Sc3Ta2WC6 in C2/m / r2SCAN / average interband contribution to Im(ε) in the 800–2500 nm range: 13
Sr4Ta3VO12 in Im-3m / r²SCAN+U / average interband contribution to Im(ε) in the 800–2500 nm range: 3.8
Ta2GaC MAX phase in P63/mmc / r2SCAN / average interband contribution to Im(ε) in the 800–2500 nm range: 23
CoNiPt2 in P4/mmm / r2SCAN / average interband contribution to Im(ε) in the 800–2500 nm range: 35
ZrRhAl in P-62m / r2SCAN / average interband contribution to Im(ε) in the 800–2500 nm range: 29
La3ScSn2 in Immm / r2SCAN / average interband contribution to Im(ε) in the 800–2500 nm range: 23
Hf4IrAu in P4/mmm / r2SCAN / average interband contribution to Im(ε) in the 800–2500 nm range: 36
Y2PdPt in P2_1/m / r2SCAN / average interband contribution to Im(ε) in the 800–2500 nm range: 26
SrAgAuSn2 in I-4m2 / r2SCAN / average interband contribution to Im(ε) in the 800–2500 nm range: 12
NdRhIn5 in P4/mmm / r2SCAN / average interband contribution to Im(ε) in the 800–2500 nm range: 28
Y6SnP2Se3 in C2/m / r2SCAN / average interband contribution to Im(ε) in the 800–2500 nm range: 7.0
Cs2AgPbF6 in Fm-3m / r2SCAN / average interband contribution to Im(ε) in the 800–2500 nm range: 3.5
CuP in Cmcm / r2SCAN / average interband contribution to Im(ε) in the 800–2500 nm range: 9.5
EuZnSi in P63/mmc / r2SCAN / average interband contribution to Im(ε) in the 800–2500 nm range: 14
rocksalt LuS / r2SCAN / average interband contribution to Im(ε) in the 800–2500 nm range: 2.3
Rh5BeGa4 in P4/mmm / r2SCAN / average interband contribution to Im(ε) in the 800–2500 nm range: 18